{"compound": "PtSnV2Se8", "space_group": "C2/m", "method": "r2SCAN+D3(BJ)", "magnetic moment [μB/atom]": 0.20}
{"compound": "Al3Cu7", "space_group": "#12", "method": "EAM (force field)", "lowest ω_opt(Γ) (< 0 if imaginary) [1/cm]": 91.39}
{"compound": "Cu2SnSSe2", "space_group": "Cmc21", "system": "(110) surface, 17.6 Å film", "method": "HSE", "calculated energy gap [eV]": 0.87}
{"compound": "AlPd2", "space_group": "#62", "system": "(001)-oriented surface, 11.7 Å thick", "method": "HSE", "remark": "doubtful: it includes the strain energy of another functional's geometry", "surface energy [J/m2]": 1.73}
{"compound": "GaHf6Sb2", "space_group": "#189", "method": "r2SCAN+D3(BJ)-ATM", "cell volume per atom [Å3/atom]": 20.9}
{"compound": "SnPd2La2", "system": "(100) slab, approximately 12 Å thick, indexed in the ordered unit cell, with Lu on the outermost La sites", "method": "HSE", "average DOS within approximately ±0.2 eV of the Fermi level [states/eV per atom]": 0.358}
{"compound": "Au2Nb3", "space_group": "#139", "system": "(110)-oriented surface, 7.2 Å thick", "method": "HISS", "calculated energy gap [eV]": 0.00}
{"compound": "K3Na2I5", "space_group": "Immm", "method": "HSE", "formation enthalpy [eV per atom]": -1.59}
{"compound": "PtZrSSe3", "space_group": "#6", "system": "2D sheet, layer count 3", "method": "r2SCAN+D3(BJ)-ATM", "remark": "doubtful", "ionization potential [eV]": 5.35}
{"compound": "GeSi7C7Sn", "space_group": "R3m", "system": "As substituting for C (site 4 of 7), 14.3% As", "method": "r2SCAN+SOC", "average DOS within approximately ±0.4 eV of the Fermi level [states/eV per atom]": 0.160}
{"compound": "Hf5Ru6Sn", "space_group": "Immm", "method": "GGA-PBEsol", "cell volume per atom [Å3/atom]": 16.5}
{"compound": "GaIn5Cu2P4S4", "space_group": "#121", "method": "AM05", "remark": "doubtful: it includes the strain energy of another functional's geometry", "ΔH_mix relative to CuIn3P2S2 (P-4m2) and CuGa3P2S2 (P-4m2) [meV atom⁻¹]": 1.210}